Computed values

With HSE06 on r2SCAN geometries, we obtain for a Ga atom (neighbours O at 1.83, 1.92, 1.92 and 2.06 Å; H at 1.71 Å; nearest metal Zn at 2.89 Å; 1.71 Å from the defect) at interstitial H (charge -1; as H on metal; nearest metals Ga at 1.7 Å, In at 2.0 Å, In at 2.4 Å, In at 3.2 Å and Ga at 3.4 Å) in low-density amorphous structure of InGaZnO$_4$ at 4.75 grams per cubic centimetre (remark: such values missed their lab check; a learned potential made the glass; usually not the lowest form at this charge) a quadrupole coupling C_Q of ⁷¹Ga of 16.0 MHz and a field-gradient asymmetry η of 0.81.